AgAl₅ (space group C2/m, #12)
functional: MACE-MPA-0 (machine-learned potential)
lowest optical phonon at the zone centre (negative if imaginary): 68.80 cm⁻¹